r2SCAN shifted to the HSE06 gap predicts that rhombohedral RbMg₂Zn₂P₃ (R-3m) has a long-wavelength limit of the optical refractive index n∞ of 2.92, an optical permittivity ε_opt of 8.52, an index of refraction at 589 nm of 3.25, a birefringence in the long-wavelength limit of 0.084, a birefringence at a wavelength of 589 nm of 0.608 and an E_onset (direct absorption, α = 1/μm) of 0.97 eV.

DFT (r2SCAN) gives monoclinic MgAg₂Au₆ (C2/m) a Vzz(Mg) of -0.20 ×10²¹ V/m², an asymmetry parameter η of the Mg EFG tensor of 0.70, a modulus of the magnesium nuclear quadrupole coupling e²Qq/h of 0.979 MHz, a highest NQR transition frequency for Mg of 0.272 MHz, a Vzz(Ag) of 3.66 ×10²¹ V/m² and an asymmetry parameter η of the Ag EFG tensor of 0.14.

DFT (r2SCAN) gives monoclinic Sc₈IrPd₂ (C2/m) an interband ε2 averaged over 800–2500 nm of 31.

DFT (r2SCAN) predicts that monoclinic MnPd₆Cu₃ (P2₁/m) has a heat of formation of -0.2 eV per atom.

hybrid DFT (HSE06) gives omeiite (OsAs₂) (Pnnm) a computed smallest direct gap of 1.60 eV, a computed band gap with SOC of 1.21 eV and a computed spin-orbit-corrected direct band-gap energy of 1.50 eV. Experimentally, it has an optical gap of 0.9 eV (300 K, direct).

r2SCAN+rVV10 gives triclinic KCuI₂Br₆ (P-1) a hole effective mass at 13° from the normal to the ac plane of 1.2 m_e, a hole mass 9° off the ab-plane normal of 4.7 m_e and a valence-band hole effective mass at an angle of 10° to a of 6.9 m_e.

DFT (r2SCAN) gives Sr2AgAuO4 (C2/m) an elastic constant C11 of 141 GPa, an elastic constant C12 of 84.7 GPa, an elastic constant C13 of 73.0 GPa, an elastic constant C22 of 169 GPa, an elastic constant C23 of 48.8 GPa and an elastic constant C33 of 125 GPa.

r2SCAN+rVV10 gives ZnPd(NH3)4(C2O4)2·4H2O (I222) a number of electrons in occupied 2p states per N atom of 4.3, a mean energy of the filled nitrogen 2p states measured from the valence band edge of -5.63 eV, a number of electrons in occupied 1s states per H atom of 0.4, a mean energy of the filled hydrogen 1s states measured from the valence band edge of -7.12 eV, a number of electrons in occupied 3d states per Zn atom of 10 and a mean energy of the filled zinc 3d states measured from the valence band edge of -3.93 eV.

DFT (r2SCAN) predicts that orthorhombic Ba₆Ag₅Bi (Immm) has an interband ε2 averaged over 800–2500 nm of 17.

r2SCAN+U+rVV10 shifted to the HSE06 gap gives cubic Tl₂CuCrBr₆ (Fm-3m) a long-wavelength limit of the optical refractive index n∞ of 2.59, an optical permittivity ε_opt of 6.71, an index of refraction at 589 nm of 5.44, an E_onset (direct absorption, α = 1/μm) of 2.03 eV, a computed onset–gap separation (E_onset − E_gap) of 0.47 eV and an E_onset (direct absorption, α = 10/μm) of 2.05 eV.

r2SCAN+U gives tetragonal Ba₂FeSnO₆ (P4/mmm) a μ0M of 0.35 T and an electron spin polarisation at εF of 100 %.

hybrid DFT (HSE06) gives orthorhombic TlSrVO₄ (P2₁2₁2₁) a computed band gap of 4.3 eV.

DFT (r2SCAN) predicts that tetragonal YRhSb₂ (P4/nmm) has a Vzz(Y) of -2.63 ×10²¹ V/m², an asymmetry parameter η of the Y EFG tensor of 0.00, a Vzz(Rh) of -0.48 ×10²¹ V/m² and an asymmetry parameter η of the Rh EFG tensor of 0.00.

r2SCAN+rVV10 gives monoclinic EuI₂ (P2₁/c) a depth of the opposite-spin VBM below the overall VBM of 2.35 eV and an opposite-spin conduction band edge above the CBM of 0.61 eV.

DFT (r2SCAN) predicts that LaScIn (P4/nmm) has a cell volume per atom of 30 Å³/atom.

DFT (r2SCAN) predicts that orthorhombic PdCu₅Au₆ (Cmmm) has a mean Bader charge on palladium atoms of -0.04 e, a mean Bader charge on copper atoms of 0.37 e and a mean Bader charge on gold atoms of -0.30 e.

DFT (r2SCAN) gives orthorhombic Y₅GeSe₄ (Immm) a CIELAB lightness L* of 58, a CIELAB red-green coordinate a* of -4, a yellowness (b*) of -1 and a C* of 4.

r2SCAN+rVV10 predicts that orthorhombic Rb₂CuPS₄ (Fddd) has a cell volume per atom of 26 Å³/atom.

DFT (r2SCAN) gives hexagonal Ti₆In₂Ge (P-62m) a bulk resistivity times mean free path along the axis where the product is largest of 41.5 ×10⁻¹⁶ Ω m².

r2SCAN+rVV10 predicts that monoclinic C₁₂H₈Cl₄N₂ (C2/c) has a number of electrons in occupied 2p states per C atom of 2.7, a mean energy of the filled carbon 2p states measured from the valence band edge of -5.81 eV, a number of electrons in occupied 1s states per H atom of 0.6, a mean energy of the filled hydrogen 1s states measured from the valence band edge of -7.36 eV, a number of electrons in occupied 2p states per N atom of 4.1 and a mean energy of the filled nitrogen 2p states measured from the valence band edge of -6.15 eV.

hybrid DFT (HSE06) predicts that trigonal Hf₂(CN₂)N₂ (P-3m1) has a computed smallest direct gap of 3.87 eV, a computed band gap with SOC of 3.53 eV and a computed spin-orbit-corrected direct band-gap energy of 3.85 eV.

DFT (r2SCAN) gives RbNa2Si17 (Fd-3m) a mean Bader charge on rubidium atoms of 0.80 e, a mean Bader charge on sodium atoms of 0.82 e and a mean Bader charge on silicon atoms of -0.14 e.

DFT (r2SCAN) gives rhombohedral Zr₂Pd₃Au₃ (R32) (remark: metallic, and in good metals electrons carry most of the heat) a B/G ratio of 5.75, a longitudinal sound velocity vL of 4.01 km s⁻¹, a shear wave velocity of 1.51 km s⁻¹, an average sound velocity of 1.71 km s⁻¹, a Debye temperature of 196 K and a κL,min of 0.58 W/mK.

DFT (r2SCAN) gives tetragonal Sr₂Ag₄InGe₃ (P-4m2) a width of the photon-energy range with hyperbolic dispersion of 0.00 eV and an interband ε2 averaged over 800–2500 nm of 31.